## Ca2Ta2O6F (space group #227)
r2SCAN meta-GGA results
Im ε_inter at ħω = 0.5 eV: 8.4
Im ε_inter at ħω = 0.75 eV: 5.4
Im ε_inter at ħω = 1 eV: 0.38
Im ε_inter at ħω = 1.25 eV: 0.14
Im ε_inter at ħω = 1.5 eV: 0.16
Im ε_inter at ħω = 2 eV: 0.23

## Y2Ru2Ge (space group C2/c)
r2SCAN meta-GGA results
Im ε_inter at ħω = 0.5 eV: 43
Im ε_inter at ħω = 0.75 eV: 41
Im ε_inter at ħω = 1 eV: 37
Im ε_inter at ħω = 1.25 eV: 30
Im ε_inter at ħω = 1.5 eV: 28
Im ε_inter at ħω = 2 eV: 24

## Zr6CoRh2 (space group #38)
r2SCAN meta-GGA results
Im ε_inter at ħω = 0.5 eV: 99
Im ε_inter at ħω = 0.75 eV: 72
Im ε_inter at ħω = 1 eV: 58
Im ε_inter at ħω = 1.25 eV: 40
Im ε_inter at ħω = 1.5 eV: 32
Im ε_inter at ħω = 2 eV: 21

## Rh6In5Al (space group #65)
r2SCAN meta-GGA results
Im ε_inter at ħω = 3 eV: 12
Im ε_inter at ħω = 5 eV: 7.9

## Ti4Fe3Cu (space group #123)
r2SCAN meta-GGA results
Im ε_inter at ħω = 0.5 eV: 45
Im ε_inter at ħω = 0.75 eV: 34
Im ε_inter at ħω = 1 eV: 27
Im ε_inter at ħω = 1.25 eV: 23
Im ε_inter at ħω = 1.5 eV: 24
Im ε_inter at ħω = 2 eV: 21

## ordered Ba0.5Sr0.5Pt5 (space group #47)
r2SCAN meta-GGA results
Im ε_inter at ħω = 0.5 eV: 99
Im ε_inter at ħω = 0.75 eV: 53
Im ε_inter at ħω = 1 eV: 45
Im ε_inter at ħω = 1.25 eV: 39
Im ε_inter at ħω = 1.5 eV: 29
Im ε_inter at ħω = 2 eV: 22

## BaPd2InSi (space group P4/nmm)
r2SCAN meta-GGA results
Im ε_inter at ħω = 3 eV: 6.7
Im ε_inter at ħω = 5 eV: 6.0

## Mg4ZrAu5 (space group #123)
r2SCAN meta-GGA results
Im ε_inter at ħω = 0.5 eV: 118
Im ε_inter at ħω = 0.75 eV: 55
Im ε_inter at ħω = 1 eV: 33
Im ε_inter at ħω = 1.25 eV: 25
Im ε_inter at ħω = 1.5 eV: 25
Im ε_inter at ħω = 2 eV: 15

## Ni2Rh2GeSi (space group P4mm)
r2SCAN meta-GGA results
Im ε_inter at ħω = 3 eV: 15
Im ε_inter at ħω = 5 eV: 8.9

## MgZn2-type NdOs2
r2SCAN meta-GGA results
Im ε_inter at ħω = 3 eV: 21
Im ε_inter at ħω = 5 eV: 9.8

## Mg14ZrAl (space group #38)
r2SCAN meta-GGA results
Im ε_inter at ħω = 0.5 eV: 149
Im ε_inter at ħω = 0.75 eV: 93
Im ε_inter at ħω = 1 eV: 61
Im ε_inter at ħω = 1.25 eV: 51
Im ε_inter at ħω = 1.5 eV: 36
Im ε_inter at ħω = 2 eV: 19

## Pd7Zn (space group #225)
r2SCAN meta-GGA results
Im ε_inter at ħω = 0.5 eV: 81
Im ε_inter at ħω = 0.75 eV: 53
Im ε_inter at ħω = 1 eV: 38
Im ε_inter at ħω = 1.25 eV: 29
Im ε_inter at ħω = 1.5 eV: 25
Im ε_inter at ħω = 2 eV: 15

## Hf2MoSn (space group P4/mmm)
r2SCAN meta-GGA results
Im ε_inter at ħω = 3 eV: 20
Im ε_inter at ħω = 5 eV: 8.9

## Rh6Ga2B (space group #225)
r2SCAN meta-GGA results
Im ε_inter at ħω = 3 eV: 13
Im ε_inter at ħω = 5 eV: 6.4

## AgMgTe2 (space group #38)
r²SCAN+rVV10 results
Im ε_inter at ħω = 3 eV: 2.5
Im ε_inter at ħω = 5 eV: 11

## Ta5Ge3B (space group #193)
r2SCAN meta-GGA results
Im ε_inter at ħω = 3 eV: 16
Im ε_inter at ħω = 5 eV: 12